surface reaction BN(CH₃)₂_ads → N(CH₃)₂_ads + B_ads on single-crystal Mo(321) by rev-vdW-DF2 → B-N bond length in the transition state (breaking bond) 2.38 Å, magnitude of the TS imaginary frequency with the slab atoms held fixed 172 cm-1, net QTAIM charge on the adsorbate in the transition state -0.98 e, ZPE correction to the forward barrier -0.08 eV